| compound | system | theory | remark | axial ⁴⁷Ti hyperfine coupling b (A∥ = a + 2b) [MHz] |
|---|---|---|---|---|
| β-Si3N4 | (Ti_Si–V_N) defect complex, charge -2, spin 1/2, on the N site with 3 Si at a mean 1.74 Å, about Cs symmetry, nucleus: Ti with 3 N at 2.00 to 2.02 Å, part of the defect and with the most spin | HSE | transition-metal guests' couplings missed their lab check; the orbital term is left out, and may be large | -11.8 |
| 4H-SiC | Ti_i defect, 4H polytype, charge +1, spin 3/2, about C3v symmetry, nucleus: Ti with 6 C at 2.12 to 2.34 Å and 6 Si at 2.22 to 2.47 Å, part of the defect and with the most spin | DD-PBE0 on HSE06 geometries | transition-metal guests' couplings missed their lab check; the orbital term is left out, and may be large | -0.14 |